With r²SCAN + spin-orbit coupling, we obtain for the cesium potassium cadmium bromide Cs<sub>2</sub>KCd<sub>2</sub>Br<sub>7</sub> in I4/mmm, no. 139 a valence-band spin splitting of 0.00 meV, an α (VB spin splitting) of 0.00 eV Å, a spin splitting Δ<sub>CB</sub> of 0.00 meV and a conduction-band spin-splitting coefficient α of 0.00 eV Å.
With r²SCAN + spin-orbit coupling, we obtain for C<sub>9</sub>H<sub>14</sub>N<sub>2</sub>O<sub>6</sub> in P2<sub>1</sub>, no. 4 a valence-band spin splitting of 0.00 meV and a spin splitting Δ<sub>CB</sub> of 0.00 meV.
Calculations on the sodium actinium tantalum oxide NaAc<sub>2</sub>TaO<sub>6</sub> in P2<sub>1</sub>/c, no. 14 with r²SCAN + spin-orbit coupling yield a valence-band spin splitting of 0.00 meV, an α (VB spin splitting) of 0.00 eV Å, a spin splitting Δ<sub>CB</sub> of 0.00 meV and a conduction-band spin-splitting coefficient α of 0.00 eV Å.
With r²SCAN + spin-orbit coupling, we obtain for ScTeCl in Pmmn a valence-band spin splitting of 0.00 meV, an α (VB spin splitting) of 0.00 eV Å, a spin splitting Δ<sub>CB</sub> of 0.00 meV and a conduction-band spin-splitting coefficient α of 0.00 eV Å.
Calculations on RbScGeS4 in P21/m with r²SCAN + spin-orbit coupling yield a valence-band spin splitting of 0.00 meV, an α (VB spin splitting) of 0.00 eV Å, a spin splitting Δ<sub>CB</sub> of 0.00 meV and a conduction-band spin-splitting coefficient α of 0.00 eV Å.
Calculations on LiBiOS in Pca2<sub>1</sub>, no. 29 with r²SCAN + spin-orbit coupling yield a valence-band spin splitting of 9 meV and a spin splitting Δ<sub>CB</sub> of 60 meV.
Calculations on the cesium lithium niobium sulfide Cs<sub>2</sub>LiNbS<sub>4</sub> in P-1, no. 2 with r²SCAN + spin-orbit coupling yield a valence-band spin splitting of 0.00 meV, an α (VB spin splitting) of 0.00 eV Å, a spin splitting Δ<sub>CB</sub> of 0.00 meV and a conduction-band spin-splitting coefficient α of 0.00 eV Å.
Calculations on the strontium hafnium zirconium oxide Sr<sub>4</sub>HfZr<sub>3</sub>O<sub>12</sub> in P-1, no. 2 with r²SCAN + spin-orbit coupling yield a valence-band spin splitting of 0.00 meV, an α (VB spin splitting) of 0.00 eV Å, a spin splitting Δ<sub>CB</sub> of 0.00 meV and a conduction-band spin-splitting coefficient α of 0.00 eV Å.
With r²SCAN + spin-orbit coupling, we obtain for TlAcTa2O7 in P4/mmm a valence-band spin splitting of 0.00 meV, an α (VB spin splitting) of 0.00 eV Å, a spin splitting Δ<sub>CB</sub> of 0.00 meV and a conduction-band spin-splitting coefficient α of 0.00 eV Å.
Calculations on C<sub>10</sub>H<sub>6</sub>Cu<sub>2</sub>N<sub>4</sub> in C2/c, no. 15 with r²SCAN + spin-orbit coupling yield a valence-band spin splitting of 0.00 meV, an α (VB spin splitting) of 0.00 eV Å, a spin splitting Δ<sub>CB</sub> of 0.00 meV and a conduction-band spin-splitting coefficient α of 0.00 eV Å.
Calculations on CaSO3 in Ama2 with r²SCAN + spin-orbit coupling yield a valence-band spin splitting of 0.00 meV and a spin splitting Δ<sub>CB</sub> of 2 meV.
Calculations on PbB<sub>2</sub>O<sub>3</sub>F<sub>2</sub> in P31m, no. 157 with r²SCAN + spin-orbit coupling yield a valence-band spin splitting of 0.00 meV, a spin splitting Δ<sub>CB</sub> of 10 meV and a conduction-band spin-splitting coefficient α of 0.16 eV Å.